First-principles data

a single H atom inserted into amorphous Ti47N33O20 (in one cell, at the highest saddle of the easiest endless path, with nearby atoms Ti 1.92, Ti 2.11, O 2.17, Ti 2.27, Ti 2.45 Å away) was studied in DFT-r2SCAN (remark: a learned potential made the glass), where its Bader charge of H equals -0.59 e, its rough partial volume of H equals 4.0 Å³, its change in the cell's magnetic moment on adding H equals 1.47 μB and its largest displacement of a host atom (one of O) equals 1.14 Å.